Calculated properties

We ran B2GP-PLYP-D3(BJ)//ωB97X-D3(BJ) on the gas-phase ion-pair formation e⁻ + ScCl3(NHMe2) → ScCl2(NHMe2)⁺ + Cl⁻ + e⁻ (remark: not checked against measurements) and found that its thermochemical threshold energy at 0 K is 7.86 eV.
When the gas-phase electron-impact dissociative ionization TiCl(OH)2 + e⁻ → OH⁺ + TiCl(OH) + 2e⁻ is calculated with B2GP-PLYP-D3(BJ)//ωB97X-D3(BJ) (remark: not checked against measurements), the thermochemical threshold energy at 0 K is 17.96 eV.
When an isolated pair of neutral Ne and K atoms (lowest electronic state found, head-on collision, by centre-of-mass energy) is calculated with scalar-relativistic r²SCAN (remark: not checked against measurements), the distance of closest approach (at 1 eV) is 2.014 Å, the distance of closest approach (at 3 eV) is 1.750 Å, the distance of closest approach (at 10 eV) is 1.451 Å, the distance of closest approach (at 30 eV) is 1.148 Å, the distance of closest approach (at 100 eV) is 0.812 Å and the distance of closest approach (at 300 eV) is 0.593 Å.
When tetragonal Ga4La3Cl (I4/mcm, tetragonal) (r2SCAN structure) is calculated with hybrid DFT (HSE06), the ballistic conductance per area (across the (001) plane) is 0.229 ×10¹⁵ S/m², the ballistic conductance per area (across the (100) plane) is 0.185 ×10¹⁵ S/m², the ballistic conductance per area (across the (110) plane) is 0.177 ×10¹⁵ S/m², the ballistic conductance per area (across the (101) plane) is 0.218 ×10¹⁵ S/m² and the ballistic conductance per area (across the (111) plane) is 0.205 ×10¹⁵ S/m².